Calculations on a-Ti0.61Bi0.39O1.8 with r2SCAN+rVV10 (remark: a learned potential made the glass) yield a high-frequency dielectric constant of 5.55 and a static dielectric constant ε0 of 38.9.

Calculations on a-Ge0.5Se0.38Te0.12 with r2SCAN+rVV10 (remark: a learned potential made the glass) yield a high-frequency dielectric constant of 14.4 and a static dielectric constant ε0 of 28.9.

With r2SCAN+rVV10, we obtain for amorphous Si40Al38B22 oxynitride with 17% N (remark: a learned potential made the glass) a high-frequency dielectric constant of 2.63 and a static dielectric constant ε0 of 5.90.

With r2SCAN+rVV10, we obtain for a-Ta0.55Si0.45O2.27 (remark: a learned potential made the glass) a high-frequency dielectric constant of 3.20 and a static dielectric constant ε0 of 10.0.

Calculations on a-Si0.59B0.31Ti0.1O1.85 with r2SCAN+rVV10 (remark: a learned potential made the glass; the cells have voids) yield a high-frequency dielectric constant of 2.27 and a static dielectric constant ε0 of 4.12.

With r2SCAN+rVV10, we obtain for a-Se0.75S0.16Ge0.09 (remark: a learned potential made the glass) a high-frequency dielectric constant of 6.72 and a static dielectric constant ε0 of 8.10.

Calculations on a-InGaSnOx (In:Ga:Sn = 77:17:6) with r2SCAN+rVV10 (remark: a learned potential made the glass) yield a high-frequency dielectric constant of 4.39 and a static dielectric constant ε0 of 16.7.

With r2SCAN+rVV10, we obtain for amorphous aluminum silicon hafnium oxynitride (Si/(Al+Si+Hf) = 0.35, Hf/(Al+Si+Hf) = 0.13, N/(N+O) = 0.5) (remark: a learned potential made the glass) a high-frequency dielectric constant of 3.76 and a static dielectric constant ε0 of 11.3.

Calculations on a-Ta0.48Hf0.26La0.15Nb0.11O2.22 with r2SCAN+rVV10 (remark: a learned potential made the glass) yield a high-frequency dielectric constant of 4.35 and a static dielectric constant ε0 of 20.6.

Calculations on a-Hf0.56Y0.34Ta0.1O1.88 with r2SCAN+rVV10 (remark: a learned potential made the glass) yield a high-frequency dielectric constant of 4.21 and a static dielectric constant ε0 of 20.6.

Calculations on a-InZnOx (In:Zn = 71:29) with r2SCAN+rVV10 (remark: a learned potential made the glass) yield a high-frequency dielectric constant of 4.56 and a static dielectric constant ε0 of 15.9.

Calculations on a-Se0.75Ge0.2Ga0.05 with r2SCAN+rVV10 (remark: a learned potential made the glass) yield a high-frequency dielectric constant of 6.55 and a static dielectric constant ε0 of 9.16.

Calculations on a-Zn0.64Sn0.31Ga0.05O1.33 with r2SCAN+rVV10 (remark: a learned potential made the glass) yield a high-frequency dielectric constant of 4.27 and a static dielectric constant ε0 of 14.3.

Calculations on amorphous In56Sn26Si18 oxide with r2SCAN+rVV10 (remark: a learned potential made the glass) yield a high-frequency dielectric constant of 3.92 and a static dielectric constant ε0 of 13.9.

With r2SCAN+rVV10, we obtain for a-Se0.56Sb0.25Ge0.19 (remark: a learned potential made the glass) a high-frequency dielectric constant of 11.0 and a static dielectric constant ε0 of 24.7.

With r2SCAN+rVV10, we obtain for amorphous silicon-nitrogen-hydrogen (67 at.% Si, 23 at.% N and 10 at.% H, 2.348 g/cm3) (remark: a learned potential made the glass) a high-frequency dielectric constant of 11.5 and a static dielectric constant ε0 of 14.4.

With r2SCAN+rVV10, we obtain for a-Nb0.61Si0.39O2.3 (remark: a learned potential made the glass; the cells have voids) a high-frequency dielectric constant of 3.40 and a static dielectric constant ε0 of 12.8.

Calculations on a-Zn0.5Ge0.26Si0.24O1.5 with r2SCAN+rVV10 (remark: a learned potential made the glass) yield a high-frequency dielectric constant of 3.15 and a static dielectric constant ε0 of 9.20.

Calculations on amorphous Si77Y18B5 oxide with r2SCAN+rVV10 (remark: a learned potential made the glass) yield a high-frequency dielectric constant of 2.47 and a static dielectric constant ε0 of 5.92.

Calculations on a-Te0.53Sb0.39Ge0.08 with r2SCAN+rVV10 (remark: a learned potential made the glass) yield a high-frequency dielectric constant of 22.6 and a static dielectric constant ε0 of 57.5.

With r2SCAN+rVV10, we obtain for amorphous Ge30Sb13As12Te45 (remark: a learned potential made the glass) a high-frequency dielectric constant of 19.7 and a static dielectric constant ε0 of 35.1.

With r2SCAN+rVV10, we obtain for a-Ti0.45Ta0.38Ba0.17O2.02 (remark: a learned potential made the glass) a high-frequency dielectric constant of 4.44 and a static dielectric constant ε0 of 23.3.

Calculations on a-B0.52Si0.22Al0.16Zn0.1O1.56 with r2SCAN+rVV10 (remark: a learned potential made the glass) yield a high-frequency dielectric constant of 2.33 and a static dielectric constant ε0 of 5.05.

Calculations on a-In0.57Ga0.33Al0.1Ox with r2SCAN+rVV10 (remark: a learned potential made the glass) yield a high-frequency dielectric constant of 4.03 and a static dielectric constant ε0 of 13.8.

With r2SCAN+rVV10, we obtain for amorphous silicon yttrium aluminum oxynitride (Y/(Si+Y+Al) = 0.3, Al/(Si+Y+Al) = 0.21, N/(N+O) = 0.18) (remark: a learned potential made the glass) a high-frequency dielectric constant of 3.16 and a static dielectric constant ε0 of 10.4.

With r2SCAN+rVV10, we obtain for a-Nb0.62Ti0.23Zr0.15O2.31 (remark: a learned potential made the glass) a high-frequency dielectric constant of 4.72 and a static dielectric constant ε0 of 26.3.

Calculations on a-In0.62Hf0.3Sn0.08O1.69 with r2SCAN+rVV10 (remark: a learned potential made the glass) yield a high-frequency dielectric constant of 4.34 and a static dielectric constant ε0 of 16.2.

Calculations on amorphous silicon zirconium oxynitride (Zr/(Si+Zr) = 0.07, N/(N+O) = 0.62) with r2SCAN+rVV10 (remark: a learned potential made the glass) yield a high-frequency dielectric constant of 3.60 and a static dielectric constant ε0 of 7.74.

With r2SCAN+rVV10, we obtain for a-P2O5-Al2O3-Na2O-K2O (molar ratio 40:20:35:5) (remark: a learned potential made the glass) a high-frequency dielectric constant of 2.28 and a static dielectric constant ε0 of 6.36.

Calculations on a-Hf0.55Ta0.34Y0.11O2.12 with r2SCAN+rVV10 (remark: a learned potential made the glass) yield a high-frequency dielectric constant of 4.41 and a static dielectric constant ε0 of 20.1.

With r2SCAN+rVV10, we obtain for a-Si0.5Na0.35K0.15O1.25 (remark: a learned potential made the glass; the cells have voids) a high-frequency dielectric constant of 2.24 and a static dielectric constant ε0 of 6.22.

With r2SCAN+rVV10, we obtain for a-Zr0.76La0.16Hf0.08O1.92 (remark: a learned potential made the glass) a high-frequency dielectric constant of 4.60 and a static dielectric constant ε0 of 24.2.